Relaxed structures from a DFT study of interstitial C near the interface of nitrided SiO2 on the polar faces of 4H-SiC

They can include metastable forms and reference structures, such as a clean host or a free molecule. Learned potentials proposed many of the starting structures, and made any amorphous part.

A periodic cell (C167H6N26O124Si244), relaxed in HSE06:
567
Lattice="10.6704 11.089 0 -11.524 11.089 0 -0.4669 -0.38 26.8402" pbc="T T T"
C -3.525 11.786 0.564
C 7.563 11.781 0.563
C 3.296 7.289 0.705
C 0.21 7.942 0.7
C -9.49 13.146 0.732
C 1.618 13.148 0.739
C 2.869 18.374 0.704
C -0.214 19.025 0.681
C -0.967 2.934 0.818
C -4.752 6.516 0.775
C -1.382 14.024 0.825
C -5.18 17.604 0.754
C 1.216 5.058 0.887
N -2.718 8.786 0.92
N 8.373 8.784 0.911
N -5.686 9.566 0.899
N 5.405 9.567 0.898
N -0.546 10.97 0.93
N 10.545 10.967 0.92
N -6.512 12.466 0.95
C 0.794 16.144 0.895
N -1.846 5.823 1.035
N -8.644 10.248 0.964
N 2.452 10.25 0.973
N 4.583 12.467 0.958
N -4.422 14.696 0.992
N 6.671 14.697 0.999
N -7.328 15.374 0.996
N 3.771 15.372 1.01
N -2.273 16.91 1.032
Si -6.066 7.853 1.308
Si 5.03 7.853 1.304
Si 1.994 8.55 1.35
Si -1.047 9.288 1.323
Si -3.988 10.008 1.283
Si 7.103 10.005 1.281
Si -1.787 12.222 1.338
Si 9.303 12.219 1.329
Si 1.569 19.635 1.341
Si -1.476 20.371 1.307
Si 0.766 3.33 1.442
Si 2.947 5.518 1.445
Si -3.047 7.077 1.431
Si -6.955 10.759 1.386
Si 4.139 10.76 1.394
Si -9.945 11.411 1.379
Si 1.156 11.415 1.39
Si -4.836 12.991 1.369
Si 6.257 12.991 1.374
Si -7.761 13.678 1.383
Si 3.338 13.678 1.4
Si -5.678 15.867 1.449
Si -3.476 18.163 1.423
Si -2.32 4.136 1.454
Si -0.16 6.25 1.49
Si 0.348 14.418 1.454
Si -2.742 15.223 1.452
Si 5.418 15.866 1.465
Si 2.523 16.605 1.455
Si -0.585 17.336 1.484
C -6.105 7.776 3.22
C 4.99 7.777 3.215
C 1.988 8.503 3.248
C -0.972 9.245 3.236
C -3.968 10.035 3.208
C 7.124 10.032 3.204
C -1.84 12.227 3.24
C 9.252 12.225 3.23
C 1.563 19.586 3.239
C -1.401 20.327 3.22
C 0.742 3.337 3.307
C -2.269 4.091 3.319
C 2.878 5.57 3.31
C -0.124 6.293 3.339
C -3.12 7.062 3.302
C -6.958 10.737 3.268
C 4.137 10.739 3.277
C -9.95 11.471 3.264
C 1.15 11.475 3.279
C -4.813 12.949 3.259
C 6.28 12.949 3.265
C -7.814 13.684 3.274
C 3.283 13.684 3.292
C 0.32 14.425 3.321
C -2.692 15.178 3.319
C -5.669 15.922 3.315
C 5.426 15.921 3.329
C 2.453 16.655 3.321
C -0.549 17.379 3.336
C -3.549 18.148 3.296
Si 0.294 1.608 3.895
Si 2.449 3.835 3.923
Si -0.554 4.566 3.937
Si -3.543 5.334 3.94
Si 4.579 6.068 3.916
Si 1.586 6.794 3.923
Si -1.411 7.546 3.925
Si -4.401 8.304 3.878
Si 6.694 8.302 3.873
Si -7.392 9.01 3.874
Si 3.704 9.011 3.881
Si 0.72 9.748 3.899
Si -2.261 10.495 3.87
Si 8.833 10.489 3.856
Si -5.25 11.234 3.893
Si 5.844 11.234 3.898
Si -8.242 11.963 3.902
Si 2.855 11.965 3.922
Si -0.129 12.699 3.915
Si -3.118 13.446 3.91
Si 7.975 13.446 3.906
Si -6.1 14.183 3.907
Si 4.994 14.182 3.925
Si 2.023 14.923 3.943
Si -0.978 15.653 3.944
Si -3.969 16.419 3.936
Si 4.152 17.157 3.928
Si 1.16 17.879 3.925
Si -1.837 18.629 3.919
Si 0.291 20.83 3.88
C 0.288 1.616 5.784
C 2.436 3.845 5.803
C -0.559 4.58 5.813
C -3.55 5.335 5.817
C 4.569 6.074 5.799
C 1.576 6.806 5.81
C -1.418 7.552 5.809
C -4.41 8.295 5.783
C 6.684 8.291 5.778
C -7.395 9.013 5.778
C 3.699 9.016 5.787
C 0.719 9.756 5.8
C -2.267 10.497 5.778
C 8.824 10.487 5.759
C -5.257 11.236 5.79
C 5.836 11.236 5.797
C -8.245 11.97 5.791
C 2.851 11.973 5.817
C -0.135 12.709 5.809
C -3.119 13.448 5.802
C 7.972 13.449 5.797
C -6.102 14.189 5.793
C 4.988 14.19 5.816
C 2.009 14.932 5.827
C -0.982 15.665 5.824
C -3.973 16.418 5.816
C 4.141 17.161 5.814
C 1.152 17.888 5.813
C -1.843 18.631 5.804
C 0.29 20.832 5.774
Si 0.725 3.344 6.412
Si -2.275 4.094 6.413
Si 2.863 5.576 6.415
Si -0.139 6.317 6.418
Si -3.128 7.062 6.427
Si -6.111 7.796 6.423
Si 4.981 7.795 6.421
Si 1.997 8.528 6.437
Si -0.988 9.274 6.43
Si -3.977 10.012 6.417
Si 7.116 10.008 6.41
Si -6.966 10.738 6.412
Si 4.129 10.74 6.431
Si -9.955 11.467 6.396
Si 1.145 11.48 6.438
Si -1.841 12.216 6.424
Si 9.25 12.206 6.397
Si -4.827 12.956 6.42
Si 6.266 12.957 6.431
Si -7.809 13.697 6.408
Si 3.281 13.697 6.446
Si 0.299 14.434 6.441
Si -2.696 15.178 6.426
Si -5.685 15.921 6.419
Si 5.415 15.923 6.434
Si 2.435 16.661 6.439
Si -0.56 17.399 6.427
Si -3.556 18.148 6.42
Si 1.572 19.613 6.421
Si -1.417 20.356 6.409
C -1.426 1.115 8.274
C 0.72 3.348 8.292
C -2.285 4.103 8.283
C -5.262 4.836 8.318
C 2.856 5.581 8.29
C -0.149 6.327 8.292
C -3.129 7.062 8.318
C -6.115 7.794 8.309
C 4.971 7.795 8.309
C -9.102 8.528 8.314
C 1.988 8.534 8.335
C -0.991 9.283 8.323
C -3.981 10.015 8.31
C 7.107 10.009 8.302
C -6.971 10.741 8.306
C 4.121 10.744 8.329
C -9.958 11.465 8.274
C 1.143 11.489 8.331
C -1.842 12.222 8.312
C -4.832 12.962 8.306
C 6.257 12.965 8.319
C -7.812 13.701 8.283
C 3.272 13.705 8.333
C 0.292 14.443 8.326
C -2.705 15.186 8.303
C -5.7 15.923 8.301
C 2.43 16.661 8.322
C -0.566 17.407 8.308
C -3.562 18.149 8.307
C -1.421 20.364 8.298
Si -0.134 -0.093 8.931
Si -1.022 2.849 8.863
Si -3.981 3.606 8.939
Si 4.114 4.338 8.93
Si 1.144 5.11 8.888
Si -1.845 5.82 8.934
Si -4.838 6.563 8.945
Si 6.247 6.561 8.93
Si -7.82 7.298 8.949
Si -2.698 8.79 8.946
Si 8.395 8.79 8.929
Si -5.689 9.512 8.944
Si -8.682 10.253 8.944
Si -3.548 11.74 8.948
Si 7.54 11.732 8.935
Si -6.543 12.471 8.93
Si -9.509 13.175 8.883
Si -1.427 13.953 8.93
Si -4.418 14.695 8.922
Si 0.717 16.18 8.941
Si -2.274 16.913 8.929
Si -0.147 19.133 8.939
Si 3.267 7.296 8.958
Si 0.275 8.039 8.96
Si 5.401 9.51 8.952
Si 2.411 10.258 8.979
Si -0.559 11.005 8.968
Si 4.546 12.474 8.962
Si 1.567 13.211 8.974
Si 3.708 15.428 8.961
C -1.034 2.847 10.709
C 1.135 5.121 10.747
C -9.507 13.159 10.744
C -0.133 -0.083 10.836
C -3.973 3.613 10.829
C 4.093 4.338 10.826
C -1.845 5.818 10.833
C -4.835 6.564 10.838
C 6.235 6.56 10.816
C -7.824 7.296 10.843
C -2.7 8.8 10.837
C 8.392 8.803 10.816
C -5.696 9.507 10.841
C -8.689 10.253 10.849
C 7.537 11.74 10.829
C -3.546 11.752 10.847
C -6.553 12.476 10.82
C -1.439 13.967 10.806
C -4.432 14.706 10.802
C 0.716 16.195 10.824
C -2.276 16.921 10.819
C -0.158 19.145 10.834
C 3.25 7.289 10.863
C 0.256 8.037 10.867
C 5.389 9.503 10.853
C 2.397 10.26 10.89
C -0.556 11.019 10.874
C 4.532 12.482 10.859
C 1.553 13.225 10.881
C 3.717 15.433 10.856
Si 0.708 3.344 11.137
Si -1.411 1.158 11.434
Si -2.247 4.078 11.432
Si -3.122 7.067 11.435
Si -6.974 10.751 11.442
Si -4.851 12.987 11.429
Si 6.252 12.981 11.442
Si -7.853 13.699 11.447
Si 0.253 14.482 11.431
Si -2.724 15.192 11.415
Si -5.727 15.922 11.428
Si -3.572 18.163 11.397
Si -5.239 4.84 11.477
Si 2.808 5.556 11.482
Si -0.144 6.293 11.489
Si -6.121 7.774 11.486
Si 4.955 7.767 11.492
Si -9.118 8.524 11.456
Si 1.959 8.518 11.494
Si -1.001 9.301 11.487
Si -3.992 10.023 11.453
Si 7.099 10.019 11.452
Si 4.118 10.75 11.477
Si -9.961 11.485 11.508
Si -1.828 12.262 11.485
Si 3.255 13.73 11.516
Si 2.429 16.655 11.467
Si -0.566 17.422 11.461
Si -1.43 20.388 11.466
Si 1.135 11.51 11.558
C 0.708 3.329 12.86
C -3.589 18.171 13.243
C -1.393 1.183 13.329
C -2.207 4.063 13.345
C -3.112 7.08 13.298
C -9.118 8.515 13.33
C -4.004 10.036 13.335
C 7.092 10.03 13.335
C -6.975 10.744 13.323
C -4.872 13.001 13.296
C 6.242 12.991 13.308
C 0.196 14.549 13.274
C -2.765 15.205 13.296
C -5.748 15.924 13.315
C 2.447 16.642 13.349
C -5.188 4.85 13.388
C 2.773 5.516 13.418
C -0.154 6.266 13.441
C 4.928 7.737 13.414
C -6.127 7.753 13.41
C 1.938 8.507 13.377
C -1.011 9.335 13.393
C 4.116 10.743 13.364
C -1.811 12.297 13.391
C -7.882 13.702 13.353
C 3.233 13.763 13.429
C -0.571 17.459 13.365
C -1.451 20.417 13.381
C -9.97 11.481 13.522
C 1.144 11.535 13.537
Si -4.049 16.455 13.814
Si 0.333 1.841 13.891
Si -2.705 2.374 13.916
Si 2.178 3.744 13.873
Si -0.393 4.389 13.888
Si -3.435 5.348 13.915
Si -7.409 9.025 13.9
Si 3.656 9.009 13.929
Si -5.29 11.276 13.924
Si 5.819 11.268 13.945
Si -3.164 13.491 13.922
Si -1.912 18.698 13.905
Si -6.525 5.994 14.05
Si 4.485 5.971 14.05
Si -1.439 7.599 13.956
Si -4.404 8.292 13.965
Si 6.663 8.288 13.956
Si -2.32 10.579 13.955
Si 8.787 10.57 13.952
Si -8.226 11.979 13.993
Si 2.895 12.015 14.038
Si -6.159 14.224 13.966
Si 4.995 14.238 13.997
Si 1.849 15.006 14.037
Si -1.11 15.77 13.96
Si 1.197 17.853 13.989
Si 1.535 6.752 14.08
Si -10.414 9.681 14.084
Si 0.689 9.763 14.078
Si -0.092 12.907 14.097
C 0.71 3.305 15.172
H -4.389 8.286 15.445
H 6.689 8.289 15.432
O -4.001 16.608 15.434
O -3.127 5.457 15.526
O -7.59 9.048 15.526
O 3.458 8.972 15.55
O -2.706 2.205 15.553
O 8.565 10.743 15.59
O -2.574 10.757 15.587
O -7.916 12.059 15.612
O -3.18 13.309 15.564
O -1.496 16.051 15.584
N -2.143 18.706 15.615
O 4.492 5.65 15.687
N -1.602 7.775 15.67
N -5.249 11.511 15.664
N 5.893 11.502 15.686
O 3.233 12.067 15.654
N -6.192 14.19 15.727
O 4.188 16.742 15.688
N 1.557 17.794 15.717
N 0.695 9.443 15.816
N 4.986 14.184 15.752
C 0.99 15.002 15.824
N 0.28 20.216 15.787
N 1.623 6.823 15.859
C 0.25 13.854 15.858
Si -2.627 17.129 16.136
Si -8.876 8.343 16.208
Si -3.639 11.861 16.179
Si 7.514 11.856 16.183
H 0.697 3.281 16.259
Si 2.097 8.473 16.274
Si -6.498 12.553 16.266
Si 4.66 12.554 16.296
Si -2.084 6.305 16.421
O -0.708 5.438 16.676
Si -0.64 8.767 16.706
H -0.332 13.593 16.739
Si -6.562 15.561 16.729
Si 4.643 15.563 16.733
Si -0.927 19.295 16.669
Si 0.799 16.713 16.908
Si 0.62 6.265 17.177
O -0.405 17.841 17.253
O -4.902 5.123 17.707
O 0.015 7.676 17.729
O -3.065 17.261 17.666
O -2.811 6.722 17.77
O -8.541 8.325 17.757
O 2.508 8.529 17.803
O -1.36 9.667 17.844
O -3.641 11.948 17.758
O 7.539 11.978 17.76
O -7.666 14.958 17.813
O -5.478 16.21 17.754
O -6.643 12.572 17.881
O 4.54 12.6 17.911
O 3.561 15.004 17.854
O -1.348 20.06 18.035
Si -4.485 17.274 18.45
Si -4.146 6.275 18.54
O 1.183 5.655 18.595
O 6.33 7.653 18.555
O 1.037 16.469 18.567
O -5.066 7.59 18.716
O -11.239 11.397 18.718
Si -7.601 13.602 18.718
O 0.06 11.582 18.774
Si 3.646 13.66 18.773
O -9.073 12.937 18.86
O 2.192 13.017 19.035
O 6.055 10.292 19.223
Si -1.016 10.446 19.214
Si 7.314 11.325 19.208
Si -1.404 21.168 19.197
Si -8.61 8.731 19.296
O -4.97 10.235 19.312
Si -3.868 11.431 19.259
Si 2.584 8.796 19.37
O -8.987 10.294 19.4
O 8.596 10.411 19.497
Si -9.832 11.672 19.485
Si 5.706 8.739 19.598
O 2.293 10.371 19.609
Si 1.43 11.745 19.631
Si -5.525 8.756 19.734
O 4.117 8.525 19.784
O -2.416 10.969 19.762
O -3.581 5.716 19.936
O -7.123 8.657 19.903
O -3.994 16.826 19.914
Si 0.384 17.244 19.893
O 0.987 18.773 19.92
Si 0.74 6.35 20.035
O -1.249 17.034 20.014
O -0.897 6.182 20.147
O 1.529 7.79 20.099
O -4.185 12.742 20.136
O 7.267 12.611 20.185
O -7.019 13.787 20.209
O 4.302 13.882 20.225
O -0.359 9.777 20.576
Si -2.624 16.47 20.7
O -0.787 20.743 20.661
O -2.052 3.811 20.844
Si -2.217 5.438 20.762
O -2.597 14.843 20.836
O 6.343 8.434 21.042
O -10.176 11.883 21.067
O -4.921 8.395 21.176
O 0.984 11.933 21.189
Si -3.025 2.602 21.336
Si -3.659 13.719 21.322
O 0.874 16.682 21.35
O 1.235 5.63 21.407
Si -6.447 13.644 21.711
Si 4.811 13.658 21.738
Si -10.855 10.613 21.838
Si 0.209 10.654 21.846
O -5.032 14.432 21.831
O 6.259 14.371 21.845
O -3.441 10.329 22.122
O 7.718 10.401 22.115
O 5.084 12.109 22.131
O -2.492 6.024 22.234
O -6.104 12.12 22.168
O -2.847 17.108 22.167
Si 6.715 9.172 22.409
Si -4.468 9.153 22.509
O -2.963 12.854 22.503
O -2.321 1.801 22.556
O -7.559 14.161 22.745
O -0.495 -0.021 22.834
O -9.742 9.924 22.79
O 1.25 9.89 22.826
O -1.001 11.139 22.773
O 3.711 14.177 22.788
Si 1.321 5.764 23.011
Si -2.566 11.363 22.991
Si 8.621 11.367 23.036
Si 0.943 16.807 22.955
O 5.425 9.76 23.18
O 7.45 8.102 23.321
O -5.71 9.804 23.299
O -3.728 8.089 23.421
Si -3.703 17.638 23.417
O 1.962 17.964 23.441
Si -3.334 6.541 23.49
O 2.36 6.911 23.456
Si 4.92 11.256 23.495
O 1.507 15.399 23.478
O 1.867 4.365 23.57
Si -6.204 11.311 23.565
O -4.67 5.651 23.696
O -5.053 16.774 23.663
O -0.435 17.123 23.735
O -0.066 6.096 23.761
O 3.355 11.23 23.811
O -7.748 11.277 23.95
Si 3.216 3.642 24.044
Si 2.843 14.71 24.032
Si -9.025 10.341 24.185
Si 2.072 10.333 24.156
O -2.922 11.047 24.556
O 8.217 11.044 24.584
O -6.488 7.294 24.683
O 4.619 7.287 24.651
O -2.807 17.602 24.74
O 4.266 4.651 24.75
Si -5.775 5.845 24.848
Si 5.351 5.847 24.809
O -2.433 6.507 24.809
Si -8.086 7.488 24.791
Si 3.028 7.504 24.792
O 5.746 11.884 24.762
O -5.354 11.973 24.791
O 3.806 15.749 24.808
O -8.535 9.014 24.937
O 2.601 9.036 24.936
Si -0.949 6.028 25.115
O -9.988 11.213 25.137
O 1.154 11.221 25.137
O -8.857 13.619 25.086
O 2.278 13.599 25.067
Si -1.335 17.107 25.081
O -0.036 2.145 25.233
O -0.429 13.244 25.239
O -2.804 2.319 25.36
O -3.193 13.414 25.356
O -1.108 4.448 25.486
Si -3.894 11.933 25.521
Si 7.195 11.909 25.518
O -1.516 15.541 25.493
Si 1.444 1.645 25.695
Si 1.05 12.737 25.697
Si -1.352 2.888 25.839
Si -1.748 13.981 25.846
O 2.582 6.7 26.137
O -0.286 7.126 26.149
O 2.143 17.774 26.14
O -0.698 18.21 26.128
O -4.967 5.877 26.238
O -5.389 16.969 26.215
H 0.788 4.683 26.639
H 0.373 15.765 26.647
